Calculated properties

[rev-vdW-DF2] OH-terminated amorphous SiO2 (4.1 OH nm⁻²), band of the rock of CH3 bonded to C (mixed with the rock of CH3 bonded to N; the higher in wavenumber of 2 such; one mode per cell) at the reacting site before the step O-H* + (O)2Hf(NEtMe)2* → (O)3Hf(NEtMe)* + HNEtMe (earlier: Hf(NEtMe)4 binds at O-H and loses NEtMe as HNEtMe, then the grafted group loses NEtMe as HNEtMe to another O-H), A_cell = 1.5 nm² (remark: such values missed their lab check in r2SCAN+rVV10; one small patch, and a learned potential made the glass): harmonic vibrational frequency = 1046 1/cm